First-principles data

| Formula | Space group | System | Theory | Remark | Result | experiment |
|---|---|---|---|---|---|---|
| rhombohedral Co3Ho2Si2Zn12 | R-3m, rhombohedral | - | PBE | - | unit-cell edge length a 8.730 Å; lattice parameter c 12.84 Å | - |
| CuAu-ordered GaAs0.5P0.5 | P-4m2, tetragonal | - | HSE06 | - | theoretical band-gap energy 1.81 eV | GaAs0.5P0.5 (alloy, F-43m): band gap = 2.05 eV |
| orthorhombic CuKS3Zr | Cmcm, orthorhombic | +2% (100) biaxial strain, out-of-plane dimension fixed | PBE | doubtful | average electron effective mass 0.75 m_0 | - |
| rhombohedral CMoNNb | R3m, rhombohedral | - | vdW-DF | - | formation energy per atom -0.57 eV per atom | - |